[GW (G0W0@r2SCAN)] rhombohedral LuAlCl6 (space group R3, rhombohedral), start: r²SCAN: calculated band gap = 7.93 eV
[r2SCAN meta-GGA] triclinic Ba3Si2B6O16 (space group P-1, triclinic): density = 4.19 g/cm³, energy above competing phases = 51 meV/atom, cohesive energy = 6.55 eV/atom
[HSE06 hybrid DFT] tetragonal KTlCl4 (space group I41/a, tetragonal): calculated least direct gap = 3.65 eV, calculated band gap with spin-orbit coupling = 3.64 eV
[r2SCAN meta-GGA] trigonal BaMn(SeO4)2 (space group P321, trigonal): density = 4.18 g/cm³, energy above competing phases = 132 meV/atom, cohesive energy = 4.26 eV/atom